{"compound": "a-In0.7Sc0.3O1.29N0.14/Si stack", "method": "r²SCAN", "remark": "a learned potential made the glass; this method failed its lab check", "optical dielectric constant of the insulator": 4.558}
{"compound": "a-In0.5Ta0.5O1.71N0.19/4H-SiC stack", "method": "r²SCAN", "remark": "a learned potential made the glass", "optical dielectric constant of the insulator": 4.300}